DFT results

Q: What does DFT-HSE06 give for Be6CdHgS8 in F-43m?
A: The energy of formation is -0.89 eV per atom.

Q: What does PET-OMAD-S (machine-learned potential) give for rhombohedral In2Ga5PSb6 in R3m?
A: The energy of formation is -0.09 eV per atom.

Task: estimate the RPA@r²SCAN result for ZnMoO4 in P2/c.
Answer: energy of formation -1.88 eV per atom
Experimentally, ZnMoO4 (P-1) has a formation enthalpy of -1139.7 kJ/mol.

Task: estimate the MACE-MPA-0 (machine-learned potential) result for tetragonal In2AsAl2P5 in I-4m2 (remark: doubtful: it relaxed to a cell whose proportions differ from the given one's by over 8%).
Answer: energy of formation -0.24 eV per atom

Q: What does DFT (LDA) give for tetragonal Ba3CaSe4 in P4/mmm?
A: The energy of formation is -2.01 eV per atom.

Q: What does DFT (LDA) give for rhombohedral NiAgCu5 in R3m (remark: doubtful: it includes the strain energy of another functional's geometry)?
A: The energy of formation is 0.12 eV per atom.

Q: What does DFT-r2SCAN give for trigonal Cd4Zn2Se5Te in P3m1?
A: The energy of formation is -0.70 eV per atom.

Task: estimate the SOGGA result for rhombohedral PdAuSn6 in R-3 (remark: doubtful: it includes the strain energy of another functional's geometry).
Answer: energy of formation -0.21 eV per atom